DFT results

We ran DFT-r2SCAN on TiO₂-II (-1% biaxial strain in the (001) plane) and found that its frequency of the lowest Γ-point optical mode (negative values denote imaginary frequencies) is 153.2 1/cm, its mean electronic dielectric constant ε∞ is 6.725 and its orientationally averaged refractive index in the long-wavelength limit is 2.593. Measurements on unstrained TiO2 (anatase, I41/amd) find a refractive index of 2.55 (visible). Measurements on unstrained TiO2 (rutile, P42/mnm) find an electronic permittivity of 7.3 (square of refractive index).

We ran DFT-PBEsol on orthorhombic W₂TiC₂Si in Amm2 and found that its density of states within about 0.2 eV of the Fermi energy is 0.710 states/eV per atom, its direction-averaged ωp is 3.259 eV and its ⟨ρλ⟩ (orientational average) is 13.03 10⁻¹⁶ Ω m².

We ran DFT-r2SCAN on tetragonal Na₂CdGeS₄ in I4̄2m and found that its C33 is 112.8 GPa, its C44 is 7.34 GPa, its maximum phonon frequency at Γ (simulation cell) is 392.0 1/cm, its Voigt-Reuss-Hill Poisson ratio ν_VRH is 0.328, its polycrystalline longitudinal sound velocity is 3.830 km/s and its transverse sound velocity vt of the polycrystalline aggregate is 1.938 km/s.

We ran DFT-HSE06 on monoclinic ordered Ta₀.₅Nb₀.₅WC in Pm and found that its mean atomic volume is 13.0 Å^3/atom.

When TiMoGe in I4/mmm is calculated with DFT-r2SCAN, the calculated electronic band gap is 0.00 eV.

We ran DFT-PBEsol on hexagonal LaCu₂Si₃ in P6/mmm and found that its E_form is -0.38 eV per atom.

We ran r²SCAN+D3(BJ) on tetragonal Cs₄RbCuO₂Te in P4/mmm and found that its calculated electronic band gap is 0.96 eV.

When tetragonal Ti₄MoPt in P4/mmm is calculated with EAM (force field), the mean atomic volume is 16.9 Å^3/atom.

When trigonal ordered Zr₀.₅Hf₀.₅S₁.₅Te₀.₅ in P3m1 (+1% biaxial strain in the (0001) plane, other dimensions held) is calculated with rVV10, the frequency of the lowest Γ-point optical mode (negative values denote imaginary frequencies) is 17.28 1/cm.

When cubic InLaYAl in F4̄3m is calculated with SCAN, the calculated electronic band gap is 0.00 eV.

When tetragonal ordered TlAl₀.₅Ga₀.₅S₂ in I4̄2m is calculated with SevenNet-l3i5 (machine-learned potential), the mean atomic volume is 26.1 Å^3/atom.

We ran r²SCAN-L on ZnGeO₃ ilmenite and found that its E_form is -1.68 eV per atom.

When tetragonal RuCu in P4/mmm (on the lattice of RuIr) is calculated with DFT-PBEsol, the density of states within about 0.2 eV of the Fermi energy is 1.625 states/eV per atom, the Fermi velocity averaged over the Fermi surface is 3.162 10⁵ m/s and the maximum atom-resolved spin moment is 0.078 Bohr magnetons.

When Ga4BP4Sb in R3m (at 3 GPa) is calculated with DFT (LDA), the density of states within about 0.2 eV of the Fermi energy is 0.115 states/eV per atom.

When hexagonal Ni₄GaAs₃ in P6̄m2 is calculated with PET-OMat-S (machine-learned potential), the bulk elastic modulus is 135 GPa.

We ran DFT-HSE06 on BaInFeF6 in P3m1 and found that its maximum atom-resolved spin moment is 4.250 Bohr magnetons.

We ran DFT-PBEsol on orthorhombic La₂Au₄ZnGaIn₂ in C222 and found that its density is 10.81 g/cm^3, its avg. NN distance rNN is 2.823 Å, its lattice parameter a is 5.976 Å, its b-axis lattice constant is 12.35 Å, its c lattice constant is 5.952 Å and its average nearest-neighbor distance at the 16-coordinate La site is 3.506 Å.

When BSe in P-3m1 is calculated with PBEsol+D3(BJ) (remark: without LO-TO splitting), the highest Γ-point phonon frequency is 1046 1/cm.

When cubic LiVOsPb in F4̄3m is calculated with DFT (LDA), the mean atomic volume is 14.9 Å^3/atom.

When tetragonal ordered Cs₀.₅K₀.₅MgSb₀.₂₅As₀.₇₅ in I4mm (+1.5% biaxial strain in the (001) plane) is calculated with optB88-vdW, the strain energy per atom is 2.112 meV per atom and the average in-plane stress (tensile positive) is 0.737 GPa.

We ran PET-OMAD-S (machine-learned potential) on Zn2InGa3O8 in R-3m and found that its bulk elastic modulus is 169 GPa.

We ran DFT-r2SCAN on rhombohedral In₃Al₂N₄As in R3m and found that its mean atomic volume is 15.7 Å^3/atom.

We ran DFT-PBEsol on Ta2WSiC4 in P3m1 and found that its mean atomic volume is 12.7 Å^3/atom.

When tetragonal Al₃BN₂P₂ in P4̄m2 is calculated with DFT-PBEsol (remark: doubtful: the gap is so narrow that the bands may be inverted), the harmonic average of the effective mass of holes over crystal directions is 0.421 m₀.

When tetragonal ordered Rb₀.₅Li₀.₅Cl in P4/nmm (+2.4% uniaxial strain along [001]) is calculated with DFT-r2SCAN, the lattice parameter a is 4.757 Å, the c lattice constant is 9.380 Å, the density is 2.556 g/cm^3, the avg. NN distance rNN is 2.649 Å, the shortest center-to-vertex distance in the Rb coordination polyhedron is 3.372 Å and the distance from rubidium to the furthest atom in its first coordination sphere is 3.952 Å.

We ran DFT-r2SCAN on YLu3Al4 in Im-3m and found that its density of states within about 0.4 eV of the Fermi energy is 0.403 states/eV per atom, its maximum phonon frequency at Γ (simulation cell) is 290.4 1/cm and its YAl–LuAl mixing energy (Pm3̄m endmembers as reference) is 6.944 meV per atom.

When tetragonal ordered NaIn₀.₅Ga₀.₅Te₂ in I4̄ is calculated with PET-OMAD-S (machine-learned potential), the C44 is 8.05 GPa, the Voigt-Reuss-Hill Poisson ratio ν_VRH is 0.410, the polycrystalline longitudinal sound velocity is 2.456 km/s, the transverse sound velocity vt of the polycrystalline aggregate is 0.961 km/s and the Debye temperature derived from elastic moduli is 98.86 K.

We ran DFT-PBEsol on cubic Y₃InS in Pm3̄m and found that its mean atomic volume is 26.5 Å^3/atom.

When tetragonal TaNi₂Al₃ in P4/mmm is calculated with GAM, the density of states within about 0.2 eV of the Fermi energy is 0.388 states/eV per atom, the G_Hill is 95.04 GPa, the Hill Young's modulus EH is 238.0 GPa, the C11 is 282.4 GPa, the C12 is 77.38 GPa and the C13 is 128.8 GPa.

We ran DFT-r2SCAN on Ca2WO5 in C2 and found that its E_form is -2.93 eV per atom.

We ran r²SCAN+D3(BJ) on Zn4STe3 in Amm2 and found that its E_form is -0.60 eV per atom.

When trigonal MoBr₆ in P3̄1m (at 1.5 GPa) is calculated with HISS, the calculated electronic band gap is 0.81 eV.